Computed values

| crystal | space group | functional | result |
|---|---|---|---|
| Zr2CaSrO6 | Cmmm, orthorhombic | r²SCAN | hole effective mass along c 0.96 m_0; b-axis hole mass mh,b 2.0 m_0; mh* along a 2.6 m_0 |
| AlCu3Pd12 | P4/mmm, tetragonal | r²SCAN | average interband dielectric loss factor ε″ over the 800–2500 nm band 40 |
| Mo3V2Nb4 | P-3m1, trigonal | r²SCAN | spectral width of the hyperbolic regime 0.00 eV; average interband dielectric loss factor ε″ over the 800–2500 nm band 47 |
| YSeO3F | P-1, triclinic | r²SCAN | mean Bader effective charge QB of Y 2.36 e; mean Bader effective charge QB of Se 2.11 e; mean Bader effective charge QB of O -1.22 e; mean Bader effective charge QB of F -0.82 e |